Relaxed structures from a DFT study of Cl on Te's site at the Te core of the 30° Shockley partial in ZnTe (F-43m)

They can include metastable forms and reference structures, such as a clean host or a free molecule. Learned potentials proposed many of the starting structures, and made any amorphous part.

The defect in the dipole's cell (ClTe287Zn288, charge +2, net moment 1 μB), relaxed in r2SCAN:
576
Lattice="23.1802 -21.2111 1.0321 21.8721 21.2111 -1.1864 0 0 17.2967" pbc="T T T"
Te 11.878 10.107 -0.548
Zn 29.382 11.042 -0.537
Te 29.372 13.67 -0.503
Te 16.919 6.581 -0.377
Zn 26.925 7.513 -0.413
Te 19.405 10.12 -0.377
Te 26.9 10.148 -0.436
Zn 14.385 10.989 -0.441
Zn 21.903 11.009 -0.376
Te 14.413 13.657 -0.438
Te 21.916 13.659 -0.355
Zn 16.925 14.533 -0.364
Zn 24.412 14.549 -0.392
Zn 24.516 3.971 -0.261
Te 24.45 6.611 -0.346
Zn 19.42 7.468 -0.343
Te 24.451 17.196 -0.32
Zn 19.503 18.092 -0.266
Te 22.043 3.073 -0.234
Te 27.235 -0.459 -0.053
Zn 22.216 0.433 -0.071
Zn 29.667 0.5 -0.072
Te 12.181 -0.583 -0.008
Te 17.413 -3.982 0.15
Zn 19.894 -3.099 0.096
Zn 27.428 -3.111 0.154
Te 30.057 -7.507 0.301
Te 32.58 -3.919 0.283
Zn 12.445 -3.148 0.316
Zn 32.562 -6.614 0.384
Zn 9.993 -6.694 0.56
Te 9.977 -4.068 0.589
Te 40.166 -4.019 0.743
Zn 35.12 -3.14 0.652
Zn 5.07 -3.129 0.784
Te 35.365 -0.451 0.945
Te 42.834 -0.461 0.904
Te 5.246 -0.48 0.961
Zn 2.776 0.456 1.047
Zn 40.369 0.455 0.957
Te 40.562 3.099 1.175
Zn 5.555 3.931 1.336
Zn 35.693 4.099 1.328
Te 35.677 6.71 1.398
Zn 33.17 0.729 1.542
Zn 8.121 7.431 1.536
Te 10.645 2.918 1.639
Te 33.184 3.287 1.595
Zn 30.653 7.574 1.605
Te 30.647 10.194 1.611
Te 13.138 6.545 1.696
Te 28.192 6.642 1.744
Te 15.643 10.107 1.731
Zn 25.649 11.027 1.735
Zn 28.141 14.553 1.677
Zn 13.157 3.874 1.773
Zn 28.226 4.011 1.822
Te 20.695 6.6 1.826
Zn 15.645 7.444 1.774
Zn 23.185 7.489 1.813
Te 23.16 10.134 1.783
Zn 18.147 10.994 1.782
Te 18.17 13.652 1.798
Te 25.65 13.67 1.761
Zn 20.673 14.541 1.813
Te 18.27 3.069 1.887
Te 25.78 3.08 1.909
Zn 20.762 3.953 1.909
Te 20.728 17.194 1.885
Zn 23.231 18.097 1.86
Te 15.955 -0.467 2.102
Te 23.491 -0.457 2.104
Te 30.968 -0.444 2.117
Zn 11.062 0.328 2.14
Zn 18.443 0.429 2.074
Zn 25.959 0.443 2.087
Te 26.189 -18.115 2.3
Zn 21.196 -17.209 2.312
Te 21.164 -3.978 2.268
Te 28.731 -3.976 2.343
Zn 16.153 -3.103 2.305
Zn 23.652 -3.103 2.263
Te 21.254 -14.565 2.389
Te 28.775 -14.621 2.441
Zn 23.76 -13.683 2.381
Te 23.776 -11.033 2.399
Zn 26.282 -10.164 2.428
Zn 18.782 -10.139 2.426
Te 18.745 -7.499 2.398
Te 26.269 -7.507 2.386
Zn 21.237 -6.623 2.358
Zn 28.774 -6.644 2.443
Zn 31.239 -3.122 2.393
Zn 16.308 -13.644 2.471
Te 31.308 -11.101 2.533
Te 16.285 -11.015 2.501
Zn 13.744 -6.662 2.513
Te 13.692 -4.03 2.457
Zn 33.807 -10.197 2.626
Te 33.821 -7.516 2.569
Zn 11.273 -10.16 2.664
Te 11.255 -7.534 2.7
Zn 36.34 -6.673 2.75
Zn 8.739 -3.18 2.745
Cl 8.725 -0.717 2.736
Te 36.394 -3.999 2.816
Te 6.262 -4.011 2.94
Zn 38.93 -3.128 2.909
Te 39.1 -0.464 3.102
Zn 6.503 0.379 3.129
Zn 36.669 0.506 3.13
Zn 44.086 0.455 3.078
Te 1.502 -0.459 3.176
Zn 39.36 4.018 3.351
Te 6.857 2.993 3.483
Te 36.854 3.127 3.462
Zn 34.427 7.577 3.581
Te 9.374 6.535 3.73
Zn 9.406 3.863 3.756
Zn 31.887 4.125 3.777
Te 31.925 6.729 3.752
Zn 11.881 7.446 3.839
Te 11.881 10.12 3.776
Zn 29.386 11.055 3.786
Te 29.378 13.685 3.824
Zn 26.927 7.517 3.91
Te 19.411 10.127 3.947
Te 26.905 10.153 3.888
Zn 14.39 10.996 3.882
Zn 21.907 11.013 3.948
Te 14.414 13.662 3.886
Zn 24.411 14.552 3.936
Te 14.498 3.058 3.973
Te 29.49 3.119 3.99
Zn 17 3.945 4.035
Te 16.934 6.595 3.95
Te 24.452 6.613 3.976
Zn 19.432 7.477 3.982
Te 21.916 13.662 3.969
Zn 16.927 14.536 3.96
Te 24.444 17.198 4.009
Te 22.043 3.076 4.084
Zn 24.516 3.973 4.06
Zn 19.503 18.093 4.059
Te 19.737 -0.453 4.243
Zn 22.215 0.436 4.241
Te 12.224 -0.507 4.349
Te 27.234 -0.458 4.27
Zn 14.697 0.423 4.253
Zn 29.666 0.5 4.252
Te 24.933 -3.979 4.442
Zn 19.895 -3.095 4.417
Te 22.421 -18.11 4.464
Zn 24.938 -17.218 4.462
Te 25.004 -14.57 4.538
Te 22.498 -7.501 4.525
Zn 24.996 -6.632 4.534
Te 17.414 -3.981 4.47
Zn 27.428 -3.109 4.476
Te 17.522 -14.557 4.618
Zn 20.023 -13.671 4.559
Zn 27.521 -13.705 4.587
Te 20.024 -11.027 4.583
Te 27.542 -11.046 4.595
Zn 22.523 -10.149 4.558
Te 30.058 -7.511 4.62
Zn 17.487 -6.623 4.56
Te 32.581 -3.92 4.606
Zn 12.423 -3.143 4.601
Zn 30.057 -10.187 4.676
Zn 15.035 -10.148 4.676
Te 15.003 -7.517 4.665
Zn 32.563 -6.614 4.705
Te 12.535 -11.012 4.808
Zn 9.99 -6.637 4.862
Te 9.954 -3.999 4.902
Zn 35.121 -3.141 4.975
Te 40.166 -4.016 5.067
Zn 5.063 -3.121 5.15
Te 42.833 -0.46 5.228
Te 5.234 -0.476 5.268
Te 35.367 -0.451 5.27
Zn 2.769 0.455 5.33
Zn 40.368 0.455 5.281
Te 40.56 3.099 5.498
Zn 5.554 3.936 5.627
Zn 35.694 4.098 5.651
Te 35.679 6.709 5.72
Zn 33.171 0.728 5.866
Te 33.185 3.287 5.92
Zn 8.114 7.453 5.868
Zn 30.654 7.581 5.928
Te 30.649 10.202 5.934
Te 10.711 3.035 5.979
Te 13.164 6.592 6.026
Zn 28.13 14.545 6.009
Zn 13.219 3.933 6.112
Zn 28.226 4.015 6.146
Te 28.193 6.646 6.068
Zn 15.669 7.474 6.1
Zn 23.192 7.493 6.137
Te 15.655 10.131 6.056
Te 23.161 10.136 6.108
Zn 18.16 11.009 6.106
Zn 25.649 11.023 6.06
Te 18.177 13.664 6.123
Te 25.643 13.662 6.087
Zn 20.68 14.551 6.138
Te 18.294 3.079 6.216
Te 25.78 3.083 6.232
Zn 20.78 3.962 6.236
Te 20.705 6.607 6.151
Te 20.732 17.202 6.212
Zn 23.234 18.11 6.19
Te 16.013 -0.455 6.41
Te 23.487 -0.454 6.423
Te 30.967 -0.443 6.441
Zn 10.914 0.417 6.432
Zn 18.484 0.438 6.389
Zn 25.956 0.444 6.409
Te 26.189 -18.115 6.612
Zn 21.193 -17.208 6.633
Te 21.163 -3.975 6.59
Zn 16.152 -3.094 6.623
Zn 23.652 -3.099 6.586
Te 21.253 -14.564 6.711
Te 28.773 -14.611 6.742
Zn 23.758 -13.679 6.7
Te 23.775 -11.03 6.721
Zn 26.281 -10.16 6.746
Zn 18.783 -10.137 6.75
Te 18.745 -7.497 6.722
Te 26.269 -7.503 6.707
Zn 21.238 -6.62 6.681
Te 28.731 -3.973 6.665
Zn 31.239 -3.121 6.715
Zn 16.31 -13.646 6.796
Te 16.288 -11.017 6.827
Zn 13.739 -6.639 6.826
Zn 28.773 -6.641 6.761
Te 13.685 -4.004 6.756
Te 31.307 -11.083 6.857
Te 33.823 -7.507 6.892
Zn 33.807 -10.186 6.95
Zn 11.271 -10.134 6.98
Te 11.247 -7.504 7.007
Zn 36.343 -6.667 7.074
Te 36.396 -3.995 7.141
Zn 8.729 -3.112 7.103
Zn 38.933 -3.125 7.234
Te 6.266 -4.039 7.275
Te 39.104 -0.462 7.429
Zn 6.456 0.476 7.446
Zn 44.096 0.455 7.397
Te 8.788 -0.572 7.473
Te 1.516 -0.446 7.492
Zn 36.672 0.507 7.456
Zn 39.361 4.018 7.677
Te 6.799 3.093 7.814
Te 36.855 3.129 7.787
Zn 34.427 7.582 7.9
Zn 9.372 3.882 8.072
Zn 31.887 4.126 8.1
Te 9.371 6.563 8.056
Te 31.925 6.731 8.074
Te 11.884 10.137 8.101
Zn 29.389 11.057 8.114
Te 29.39 13.684 8.148
Zn 11.878 7.466 8.163
Zn 26.93 7.52 8.236
Te 26.908 10.155 8.214
Zn 14.394 11.007 8.208
Te 14.418 13.672 8.211
Te 14.536 3.07 8.301
Te 29.489 3.12 8.314
Te 16.95 6.612 8.275
Te 24.455 6.616 8.302
Zn 19.447 7.49 8.307
Te 19.419 10.139 8.272
Zn 21.915 11.023 8.273
Te 21.922 13.671 8.295
Zn 16.932 14.543 8.285
Zn 24.416 14.565 8.26
Te 24.457 17.211 8.335
Te 22.051 3.079 8.413
Zn 17.024 3.964 8.363
Zn 24.522 3.976 8.387
Zn 19.508 18.099 8.385
Te 12.377 -0.491 8.562
Te 27.231 -0.457 8.594
Te 19.748 -0.448 8.574
Zn 14.808 0.432 8.586
Zn 22.223 0.438 8.569
Zn 29.664 0.501 8.575
Zn 19.896 -3.091 8.74
Te 22.419 -18.108 8.783
Zn 24.934 -17.213 8.775
Te 22.498 -7.499 8.849
Te 17.415 -3.975 8.789
Te 24.932 -3.978 8.766
Zn 27.427 -3.11 8.801
Te 17.524 -14.556 8.944
Te 25.002 -14.565 8.856
Zn 20.025 -13.669 8.883
Zn 27.517 -13.7 8.894
Te 20.026 -11.026 8.908
Te 27.541 -11.039 8.912
Zn 22.525 -10.148 8.883
Te 30.057 -7.495 8.942
Zn 17.486 -6.617 8.882
Zn 24.997 -6.631 8.859
Te 32.582 -3.914 8.93
Zn 12.428 -3.115 8.923
Zn 30.05 -10.166 8.994
Zn 15.034 -10.14 8.997
Te 15 -7.508 8.979
Zn 32.564 -6.607 9.029
Te 12.534 -11.006 9.121
Zn 10.012 -6.649 9.209
Te 9.979 -4.033 9.242
Zn 35.123 -3.137 9.3
Te 40.17 -4.01 9.393
Zn 5.076 -3.087 9.455
Te 42.847 -0.455 9.555
Te 5.186 -0.434 9.596
Te 35.368 -0.448 9.595
Zn 40.379 0.456 9.606
Zn 2.735 0.467 9.684
Te 40.563 3.1 9.823
Zn 5.51 3.997 9.946
Zn 35.694 4.102 9.975
Te 35.677 6.713 10.042
Zn 33.17 0.73 10.189
Te 33.185 3.289 10.243
Zn 8.098 7.5 10.17
Te 10.711 3.036 10.275
Te 13.167 6.604 10.343
Zn 30.655 7.577 10.253
Te 30.652 10.196 10.259
Zn 28.148 14.573 10.321
Zn 13.207 3.946 10.406
Te 28.194 6.644 10.393
Zn 15.672 7.48 10.421
Te 15.657 10.137 10.38
Te 23.168 10.144 10.433
Zn 18.162 11.013 10.43
Zn 25.656 11.037 10.383
Te 18.179 13.668 10.448
Te 25.659 13.679 10.408
Te 18.304 3.082 10.546
Zn 28.227 4.013 10.471
Te 20.71 6.613 10.478
Zn 23.197 7.5 10.462
Zn 20.682 14.554 10.462
Te 20.736 17.205 10.537
Zn 23.239 18.11 10.512
Zn 11.114 0.404 10.64
Te 25.781 3.082 10.559
Zn 20.787 3.968 10.563
Zn 18.508 0.441 10.731
Zn 25.956 0.443 10.736
Te 16.046 -0.455 10.769
Te 23.487 -0.454 10.754
Te 30.967 -0.442 10.764
Te 26.163 -18.099 10.938
Te 21.161 -3.973 10.915
Zn 23.651 -3.1 10.912
Zn 21.197 -17.207 10.957
Te 21.257 -14.563 11.036
Zn 23.764 -13.68 11.026
Te 23.778 -11.03 11.046
Te 18.743 -7.494 11.045
Te 26.27 -7.505 11.032
Zn 21.236 -6.62 11.006
Te 28.731 -3.973 10.991
Zn 16.164 -3.097 10.951
Zn 31.239 -3.12 11.04
Te 28.757 -14.564 11.071
Zn 16.309 -13.642 11.119
Te 16.285 -11.011 11.149
Zn 26.285 -10.162 11.071
Zn 18.782 -10.135 11.074
Zn 13.75 -6.637 11.15
Zn 28.775 -6.641 11.091
Te 13.699 -4.006 11.071
Te 31.302 -11.048 11.176
Te 33.825 -7.498 11.218
Zn 11.28 -10.159 11.307
Zn 33.81 -10.175 11.276
Te 11.269 -7.537 11.337
Zn 36.346 -6.662 11.4
Zn 8.792 -3.103 11.447
Te 36.397 -3.991 11.466
Te 6.302 -3.999 11.582
Zn 38.934 -3.123 11.559
Te 8.847 -0.471 11.678
Zn 44.096 0.457 11.739
Te 39.107 -0.46 11.753
Te 1.515 -0.446 11.848
Zn 6.427 0.509 11.752
Zn 36.674 0.509 11.779
Zn 39.363 4.019 12.001
Te 6.781 3.122 12.109
Te 36.856 3.131 12.11
Zn 34.428 7.576 12.229
Zn 9.349 3.965 12.333
Te 9.356 6.616 12.349
Zn 31.887 4.125 12.425
Te 31.926 6.729 12.399
Te 11.885 10.138 12.426
Zn 29.388 11.054 12.434
Zn 11.879 7.466 12.482
Te 26.907 10.154 12.536
Zn 14.394 11.006 12.533
Te 14.418 13.67 12.536
Te 29.387 13.683 12.465
Te 14.522 3.074 12.606
Te 29.49 3.119 12.639
Te 16.942 6.609 12.599
Te 24.454 6.615 12.627
Zn 19.44 7.488 12.631
Zn 26.929 7.518 12.56
Te 19.416 10.137 12.596
Zn 21.913 11.022 12.596
Te 21.925 13.671 12.618
Zn 16.931 14.541 12.611
Zn 24.42 14.565 12.58
Te 22.048 3.078 12.742
Zn 17.016 3.963 12.684
Zn 24.52 3.975 12.713
Te 24.468 17.213 12.655
Zn 19.506 18.096 12.709
Te 12.376 -0.496 12.907
Te 19.749 -0.45 12.92
Te 27.232 -0.458 12.92
Zn 22.224 0.437 12.904
Zn 14.807 0.455 12.918
Zn 29.665 0.5 12.9
Te 22.416 -18.106 13.113
Zn 24.929 -17.209 13.107
Te 17.416 -3.979 13.122
Te 24.932 -3.981 13.091
Zn 19.897 -3.094 13.07
Zn 27.427 -3.11 13.126
Te 25.003 -14.562 13.189
Zn 20.026 -13.67 13.207
Zn 27.517 -13.69 13.238
Te 20.026 -11.026 13.231
Te 27.541 -11.033 13.247
Zn 22.526 -10.15 13.208
Te 22.498 -7.501 13.173
Zn 17.487 -6.62 13.211
Zn 24.998 -6.635 13.184
Zn 12.452 -3.113 13.236
Te 17.524 -14.554 13.267
Zn 30.055 -10.174 13.335
Zn 15.033 -10.139 13.323
Te 15 -7.506 13.309
Te 30.058 -7.5 13.274
Te 32.582 -3.915 13.255
Zn 32.564 -6.608 13.357
Te 12.537 -11.013 13.455
Zn 10.016 -6.683 13.517
Te 10.01 -4.062 13.555
Zn 35.122 -3.138 13.625
Te 40.169 -4.012 13.717
Zn 5.093 -3.096 13.763
Te 42.839 -0.457 13.886
Te 5.261 -0.445 13.938
Te 35.368 -0.448 13.917
Zn 10.109 0.383 13.932
Zn 40.374 0.457 13.934
Zn 2.782 0.46 14.023
Te 40.562 3.101 14.149
Zn 5.524 3.979 14.274
Zn 35.695 4.099 14.3
Te 35.679 6.71 14.369
Zn 33.171 0.729 14.513
Te 10.592 2.988 14.482
Zn 8.117 7.453 14.526
Te 33.185 3.287 14.568
Zn 30.654 7.576 14.577
Te 30.648 10.197 14.582
Zn 28.14 14.548 14.643
Zn 13.142 3.857 14.705
Te 13.13 6.54 14.661
Te 28.193 6.643 14.717
Zn 15.637 7.444 14.743
Te 15.643 10.109 14.703
Zn 25.649 11.025 14.706
Te 25.65 13.666 14.731
Zn 28.227 4.013 14.796
Te 20.7 6.604 14.802
Zn 23.188 7.491 14.787
Te 23.16 10.136 14.756
Zn 18.148 10.996 14.755
Te 18.173 13.655 14.772
Zn 20.677 14.545 14.786
Zn 23.238 18.104 14.83
Te 18.282 3.073 14.872
Te 25.781 3.081 14.884
Zn 20.771 3.959 14.888
Te 20.734 17.198 14.859
Te 16.001 -0.463 15.109
Te 23.49 -0.457 15.082
Te 30.968 -0.443 15.089
Zn 18.477 0.434 15.066
Zn 25.958 0.442 15.062
Te 21.163 -3.977 15.242
Zn 23.652 -3.103 15.237
Te 26.175 -18.106 15.264
Zn 21.197 -17.208 15.287
Zn 21.237 -6.623 15.331
Te 28.731 -3.974 15.316
Zn 16.15 -3.107 15.278
Te 21.256 -14.564 15.363
Te 28.766 -14.583 15.408
Zn 23.762 -13.681 15.355
Zn 16.309 -13.643 15.443
Te 23.777 -11.031 15.373
Zn 26.284 -10.164 15.405
Zn 18.783 -10.137 15.398
Te 18.744 -7.497 15.372
Te 26.269 -7.506 15.36
Zn 28.774 -6.642 15.417
Te 13.682 -4.003 15.414
Zn 31.239 -3.121 15.365
Te 31.307 -11.082 15.514
Te 16.286 -11.013 15.474
Te 33.822 -7.508 15.544
Zn 13.743 -6.634 15.477
Zn 11.276 -10.155 15.635
Zn 33.807 -10.187 15.604
Te 11.259 -7.53 15.671
Zn 36.342 -6.669 15.725
Zn 8.779 -3.164 15.721
Te 36.394 -3.996 15.79
Te 6.29 -4.028 15.902
Zn 38.931 -3.126 15.883
Te 8.957 -0.58 16.017
Te 39.1 -0.463 16.076
Zn 6.521 0.43 16.137
Zn 36.669 0.507 16.104
Zn 44.103 0.455 16.059
Te 1.526 -0.452 16.166
Zn 39.361 4.018 16.326
Te 6.777 3.056 16.445
Te 36.855 3.128 16.436
Zn 34.427 7.576 16.553
Zn 9.345 3.796 16.66
Zn 31.888 4.124 16.749
Te 9.373 6.495 16.697
Te 31.925 6.729 16.723
Zn 11.869 7.43 16.806
Te 14.454 3.03 16.928
Te 29.49 3.119 16.963
Zn 16.963 3.927 17.001
Te 19.738 -0.456 17.241
Zn 14.649 0.394 17.216
Te 22.425 -18.109 17.439
Zn 24.942 -17.218 17.437
Te 24.933 -3.981 17.416
Te 25.005 -14.57 17.515
Zn 20.024 -13.671 17.532
Zn 22.524 -10.15 17.533
Te 22.498 -7.502 17.498
Zn 17.485 -6.623 17.536
Zn 24.997 -6.634 17.509
Te 17.523 -14.556 17.592
Zn 27.523 -13.711 17.573
Te 20.024 -11.027 17.556
Te 27.543 -11.049 17.575
Zn 15.033 -10.142 17.646
Te 14.998 -7.51 17.633
Zn 30.054 -10.182 17.658
Te 12.536 -11.013 17.78
